r2SCAN+rVV10+SOC gives Pt<sub>5</sub>Cu<sub>4</sub> in No. 139 a density of electronic states g(E) within roughly 0.2 eV on either side of the Fermi level of 0.850 states/eV per atom.
r2SCAN+SOC predicts that Au<sub>5</sub>Ag in No. 65 has a density of electronic states g(E) within roughly 0.2 eV on either side of the Fermi level of 0.279 states/eV per atom.
DFT (PBEsol) gives RuIr3 in Pmmm a density of electronic states g(E) within roughly 0.2 eV on either side of the Fermi level of 0.868 states/eV per atom, an avg. Fermi velocity v<sub>F</sub> of 5.987 10⁵ m/s, a polarization-averaged intraband plasma energy of 9.747 eV and a directionally averaged resistivity–mean free path product of 4.093 10⁻¹⁶ Ω m².
OFR2 predicts that Ir<sub>2</sub>Si<sub>3</sub> in No. 164 (in the Co<sub>2</sub>Si<sub>3</sub> lattice) has a density of electronic states g(E) within roughly 0.2 eV on either side of the Fermi level of 0.177 states/eV per atom.
DFT (PBEsol) gives SrHg<sub>2</sub>Ga<sub>2</sub> in No. 139 a density of electronic states g(E) within roughly 0.2 eV on either side of the Fermi level of 0.372 states/eV per atom.
DFT (r2SCAN) predicts that LaCuAl<sub>2</sub>Ga in No. 107 (biaxially strained by +3% in the (001) plane) has a density of electronic states g(E) within roughly 0.2 eV on either side of the Fermi level of 0.294 states/eV per atom, a ΔE vs. the undeformed cell of 13.89 meV atom⁻¹ and an avg. in-plane stress (+ = tension) of 3.814 GPa.
WC gives ScMoC<sub>2</sub> in No. 194 a density of electronic states g(E) within roughly 0.2 eV on either side of the Fermi level of 0.640 states/eV per atom.
PBEsol+SOC gives ordered Ca<sub>0.5</sub>Sr<sub>0.5</sub>SbAs in No. 6 a density of electronic states g(E) within roughly 0.2 eV on either side of the Fermi level of 0.279 states/eV per atom.
DFT-LDA predicts that TlInS in No. 63 (biaxially strained by -0.8% in the (001) plane) has a density of electronic states g(E) within roughly 0.2 eV on either side of the Fermi level of 0.199 states/eV per atom, a ΔE vs. the undeformed cell of 1.104 meV atom⁻¹ and an avg. in-plane stress (+ = tension) of -0.875 GPa.
DFT (PBEsol) predicts that W<sub>2</sub>AuPd<sub>3</sub> in No. 25 (ε = +2.4% along [001], all other strain components zero) has a density of electronic states g(E) within roughly 0.2 eV on either side of the Fermi level of 0.541 states/eV per atom, a ΔE vs. the undeformed cell of 11.36 meV atom⁻¹ and an applied uniaxial stress (σ > 0 for tension) of 9.587 GPa.
TM gives NbWB in No. 63 a density of electronic states g(E) within roughly 0.2 eV on either side of the Fermi level of 0.315 states/eV per atom.
HISS gives rock-salt TiC in Fm-3m (+2% uniaxial strain along [111], other dimensions held) a density of electronic states g(E) within roughly 0.2 eV on either side of the Fermi level of 0.084 states/eV per atom, a ΔE vs. the undeformed cell of 7.048 meV atom⁻¹ and an applied uniaxial stress (σ > 0 for tension) of 11.45 GPa.
DFT (PBEsol) predicts that VRhZn in No. 129 (biaxially strained by -3% in the (001) plane) (remark: doubtful: the average over energy may be far from the value at the Fermi level itself, and can even change the other way) has a density of electronic states g(E) within roughly 0.2 eV on either side of the Fermi level of 0.738 states/eV per atom.
hybrid DFT (HSE06) gives Zr<sub>2</sub>MoAu in No. 225 a density of electronic states g(E) within roughly 0.2 eV on either side of the Fermi level of 0.692 states/eV per atom, an avg. Fermi velocity v<sub>F</sub> of 4.382 10⁵ m/s, an arithmetic mean of the Voigt and Reuss shear moduli of 55.06 GPa, a polycrystalline Young's modulus (Hill) of 148.0 GPa, an elastic modulus C<sub>11</sub> of 218.9 GPa and an elastic modulus C<sub>12</sub> of 128.0 GPa.
DFT-LDA gives C15 NbCo<sub>2</sub> (under uniaxial strain of +3% in the [111] direction) a density of electronic states g(E) within roughly 0.2 eV on either side of the Fermi level of 1.556 states/eV per atom, a ΔE vs. the undeformed cell of 11.95 meV atom⁻¹ and an applied uniaxial stress (σ > 0 for tension) of 10.30 GPa.
When unstrained MnPd (CuAuI type, P4/mmm) is measured, the ordered moment is 4.4 μB (for Mn, 298 K, neutron diffraction). SCAN gives B2 MnPd (biaxially strained by -1.2% in the (001) plane) (remark: not the ground state) a density of electronic states g(E) within roughly 0.2 eV on either side of the Fermi level of 0.455 states/eV per atom, a spin polarisation in the vicinity of the Fermi level of -38.73 % and a largest on-site spin moment of 4.164 μ_B.